Computed values

r2SCAN+rVV10 gives an unsupported (111) nanosheet comprising 6 cationic layers of orthorhombic Pca21-ZrO2 (polar axis c, with 1 × (OH⁻ added on the positive face and H⁺ added on the negative face), doped with 1 Ti for Zr per 46 Å² cell, dopants in the outermost cation layer at the polarization's negative face) (remark: this method missed its lab check) an E_segr relative to Ti in the middle of the slab (negative means segregation is preferred) of -0.243 eV per Ti.
one-shot HSE06 on r2SCAN+rVV10 orbitals and geometries gives a slab model of the tetragonal HfO2 (101) surface (P42/nmc, free-standing, 6 cation layers) (indexed on a 3.6 × 3.6 × 5.2 Å cell, with 2 H2O taken up on each face, doped with 1 Ti for Hf per 45 Å² cell, dopants in the second cation layer at the face with the lower vacuum level before doping) (remark: the same calculation in r2SCAN+rVV10 missed its lab check; the doped film is only metastable) an E_segr relative to Ti in the middle of the slab (negative means segregation is preferred) of -0.184 eV per Ti.